Calculated properties

Bi2Sb2Se3Te3 (Cm) / PBE+D3(BJ) / lattice constant a: 7.288 Å / lattice constant b: 4.207 Å / lattice constant c: 19.57 Å / density: 7.148 g/cm³ / mean distance to the nearest neighbour: 2.978 Å / mean distance from Se to its 3 nearest neighbours: 2.970 Å